Calculated properties

amorphous InGaZnO4, O atom (bonded to 1 In, 1 Ga and 2 Zn; 3.55 Å from the defect) at interstitial H (charge -1; as H on metal; nearest metals Ga at 1.6 Å, Ga at 2.6 Å, In at 2.7 Å, Zn at 2.9 Å and Ga at 3.0 Å) / r2SCAN meta-GGA (remark: not checked against measurements; a learned potential made the glass; usually not the lowest form at this charge; without the cell's charged background, about 0.2 eV higher per unit of positive charge; with the core hole its sign may differ) / O 1s binding energy shift in the initial-state approximation, relative to the O mean in the pristine film: -0.23 eV / initial-state contribution to the O 1s binding energy shift, referenced to the same atom with no defect present: -0.17 eV
gaseous MoCl3(OMe), name: trichloro(methoxo)molybdenum / ωB97M-V//ωB97X-D3(BJ) (remark: the singlet is spin-contaminated, so the true gap is probably about twice this) / relative electronic energy of the singlet (triplet = 0): 0.33 eV
HCOO(a) → HCO(a) + O(a) on the Ru(10-15) facet / harmonic transition-state theory on rev-vdW-DF2 (remark: this method missed its lab check on barriers; a much lower path may exist) / log10(k_1/s⁻¹), forward step, T = 200 °C: 0.5 / log10(k_1/s⁻¹), forward step, T = 300 °C: 2.6 / log10(k_1/s⁻¹), forward step, T = 400 °C: 4.0 / 300 °C reverse rate constant per site at unit coverages, log10(k/s⁻¹): 0.5
Rh(CH2CHCH2)(a) → Rh(CH2CHCH)(a) + H(a) on the Rh(211) facet / harmonic transition-state theory on optB88-vdW//rev-vdW-DF2 (remark: the same calculation in rev-vdW-DF2 missed its lab check on barriers) / log10(k_1/s⁻¹), forward step, T = 200 °C: 9.0 / log10(k_1/s⁻¹), forward step, T = 300 °C: 9.7 / log10(k_1/s⁻¹), forward step, T = 400 °C: 10.2 / 300 °C reverse rate constant per site at unit coverages, log10(k/s⁻¹): 8.9
gas-phase dissociation Al(CH2tBu)Cl2 → Al(CH2tBu)Cl + Cl / ωB97M-V//ωB97X-D3(BJ) (remark: not checked against measurements) / BDE(0 K): 5.18 eV
the gas-phase dissociative electron attachment e⁻ + ZnMe(OAc) → ZnMe⁻ + OAc / PBE0-D3(BJ)//ωB97X-D3(BJ) (remark: not checked against measurements) / thermochemical threshold at 0 K: 3.56 eV
α-quartz silicon dioxide, As_Si, charge 0, spin 1/2, about C2 symmetry, nucleus: Si with 4 O at 1.61 to 1.62 Å, 4.73 Å from the atom with the most spin, mean of 2 alike / HSE06 hybrid DFT (remark: this charge is never the stable one; the isotropic part lacks core polarization) / smallest-magnitude principal value of the ²⁹Si hyperfine tensor: 0.14 MHz / ²⁹Si principal hyperfine coupling constant (intermediate in magnitude): 0.53 MHz / largest-magnitude principal value of the ²⁹Si hyperfine tensor: 0.56 MHz
In-Ga-Zn oxide (amorphous, 1:1:4 metal atomic ratio), Ga atom (bonded to 4 O; 2.74 Å from the defect) at an O vacancy (charge +2; the missing O was bonded to 1 In, 1 Ga and 1 Zn; nearest metals In at 2.3 Å, Zn at 2.5 Å, Ga at 2.7 Å, In at 3.4 Å and In at 3.5 Å) / r2SCAN meta-GGA (remark: not checked against measurements; a learned potential made the glass; without the cell's charged background, about 0.2 eV higher per unit of positive charge; with the core hole its sign may differ) / Ga 1s binding energy shift in the initial-state approximation, relative to the Ga mean in the pristine film: 0.40 eV / initial-state contribution to the Ga 1s binding energy shift, referenced to the same atom with no defect present: 0.33 eV